First-principles data

RPBE predicts that a neutral aluminum-site vacancy in AlAs2Ga3N2 (space group #35) (32 atoms per supercell) has an electronic DOS in a window of about ±0.4 eV centered on the Fermi energy of 0.207 states/eV per atom.
PBE predicts that Zr substituting for La (15-fold site) in LaSi (space group Cmcm) (12.5% Zr) has an electronic DOS in a window of about ±0.4 eV centered on the Fermi energy of 0.692 states/eV per atom.
PBEsol predicts that an aluminum substitutional on tin in Ge3Sn (space group #186) (with 25% aluminum) has an electronic DOS in a window of about ±0.4 eV centered on the Fermi energy of 0.169 states/eV per atom.
PBE gives a sulfur substitutional on nitrogen in rock-salt hafnium nitride (space group #225) (1-in-27 replacement) an electronic DOS in a window of about ±0.4 eV centered on the Fermi energy of 0.302 states/eV per atom.
PBEsol gives a zinc substitutional on palladium (site 1 of 3) in GePdPt (space group #6) (with 16.7% zinc) an electronic DOS in a window of about ±0.4 eV centered on the Fermi energy of 0.191 states/eV per atom.
PBEsol predicts that a neutral silver-on-indium antisite in Ag3In (space group #164) (36 atoms per supercell) (remark: doubtful) has an electronic DOS in a window of about ±0.4 eV centered on the Fermi energy of 0.301 states/eV per atom.
PBE+D3(BJ) gives an aluminum substitutional on boron in AlB2-type magnesium diboride (space group #191) (1-in-16 replacement) an electronic DOS in a window of about ±0.4 eV centered on the Fermi energy of 0.230 states/eV per atom.
PBEsol gives IrNi5Pd2Si8 (space group #6) an electronic DOS in a window of about ±0.4 eV centered on the Fermi energy of 0.306 states/eV per atom.
r2SCAN gives a nitrogen substitutional on sulfur in zirconium carbosulfide MAX phase (1-in-8 replacement) an electronic DOS in a window of about ±0.4 eV centered on the Fermi energy of 0.221 states/eV per atom.
PBE predicts that Cu4PdZr3 (space group #229) has an electronic DOS in a window of about ±0.4 eV centered on the Fermi energy of 0.889 states/eV per atom.
PBEsol predicts that a neutral zirconium-on-lead antisite in Hf2MoPb2Zr (space group #12) (36 atoms per supercell) has an electronic DOS in a window of about ±0.4 eV centered on the Fermi energy of 0.688 states/eV per atom.
LDA predicts that BC8 tin has an electronic DOS in a window of about ±0.4 eV centered on the Fermi energy of 0.318 states/eV per atom.
LDA predicts that HfTi (space group #12) has an electronic DOS in a window of about ±0.4 eV centered on the Fermi energy of 1.232 states/eV per atom.
PBE+D3(BJ) predicts that a zirconium substitutional on tin (site 2 of 2) in MoReS8Sn2 (space group #25) (1-in-4 replacement) has an electronic DOS in a window of about ±0.4 eV centered on the Fermi energy of 0.300 states/eV per atom.
WC gives a neutral C interstitial in WMo5 (space group P4/mmm) (24-atom cell) an electronic DOS in a window of about ±0.4 eV centered on the Fermi energy of 0.647 states/eV per atom.
GFN1-xTB (tight binding) predicts that MoReS7SeW2 (space group #6) (remark: doubtful: it relaxed to a cell whose proportions differ from the given one's by over 8%) has an electronic DOS in a window of about ±0.4 eV centered on the Fermi energy of 0.240 states/eV per atom.
rSCAN predicts that a neutral antimony-on-gold antisite in AuIn2Sb2 (space group #2) (30 atoms per supercell) has an electronic DOS in a window of about ±0.4 eV centered on the Fermi energy of 0.374 states/eV per atom.
TPSS gives a neutral N interstitial in IrPtGeSi (space group Pmc21) (32-atom cell) an electronic DOS in a window of about ±0.4 eV centered on the Fermi energy of 0.198 states/eV per atom.
optB86b-vdW gives a tantalum substitutional on tungsten in IrO5W (space group #38) (1-in-4 replacement) an electronic DOS in a window of about ±0.4 eV centered on the Fermi energy of 0.268 states/eV per atom.
PBEsol predicts that C2SiV (space group #156) has an electronic DOS in a window of about ±0.4 eV centered on the Fermi energy of 0.543 states/eV per atom, a spin polarisation in the vicinity of the Fermi level of 5.55 % and a highest spin moment of any atom of 0.290 μ_B.
vdW-DF gives SrMnCoAs2 (space group I-4m2) (remark: doubtful) an electronic DOS in a window of about ±0.4 eV centered on the Fermi energy of 0.713 states/eV per atom, a spin polarisation in the vicinity of the Fermi level of -19.40 % and a highest spin moment of any atom of 1.781 μ_B.
PBE predicts that a neutral hafnium-site vacancy in CHfN3Zr3 (space group #160) (32 atoms per supercell) has an electronic DOS in a window of about ±0.4 eV centered on the Fermi energy of 0.231 states/eV per atom.
rev-vdW-DF2 gives an indium substitutional on silicon (site 4 of 4) in C3MoSi2 (space group #156) (with 25% indium) an electronic DOS in a window of about ±0.4 eV centered on the Fermi energy of 0.363 states/eV per atom.
WC gives Cu2O3Sr (space group #65) an electronic DOS in a window of about ±0.4 eV centered on the Fermi energy of 0.312 states/eV per atom.